First-principles data

## bare, unpassivated (0001) surface of the α polymorph of Al2O3, surface Al atom (bonded to 3 O, and to Cl of the adsorbate; 0.5 Å above the adsorbate-free surface's top heavy atom) beside reacted Si2Cl6 (split into Cl5Si2 (on Al and O) and Cl (on Al)), coverage 0.73 per nm²
r²SCAN on r²SCAN+rVV10 geometries results
remark: other products may be lower
Bader charge of Al (ground state): 2.46 e
Bader charge of Al (with the core hole, counting its charge): 2.88 e

## w-aluminum nitride, Si_{Al}–Va_{N} pair, charge 0
r2SCAN results
remark: the vacancy's electrons may be shared out unevenly
Bader charge of Al (one atom 2.2 Å from the defect's centre): 2.16 e
Bader charge of N (mean over 2 atoms 2.3 Å from the defect's centre): -2.38 e
Bader charge of N (one atom 2.4 Å from the defect's centre): -2.39 e
Bader charge of Al (one atom 2.4 Å from the defect's centre, the lower in value of 2 sorts there): 1.68 e
Bader charge of Al (one atom 2.4 Å from the defect's centre, the higher in value of 2 sorts there): 1.75 e
Bader charge of N (mean over 2 atoms 3.1 Å from the defect's centre): -2.39 e